## GaAgMg$_{2}$Se$_{3}$S in #8
SevenNet-l3i5 (machine-learned potential) results
E$_{form}$: -0.87 eV atom⁻¹

## Sn$_{2}$Al$_{3}$FeY$_{3}$ in #189
mBEEF results
remark: doubtful: it includes the strain energy of another functional's geometry
E$_{form}$: -0.59 eV atom⁻¹

## SrGe$_{2}$I$_{3}$Br$_{3}$ in #8
MS2 results
remark: doubtful: it includes the strain energy of another functional's geometry
E$_{form}$: -1.01 eV atom⁻¹

## Pd$_{3}$CoLa$_{8}$ in #166
WC results
remark: doubtful: it includes the strain energy of another functional's geometry
E$_{form}$: -0.29 eV atom⁻¹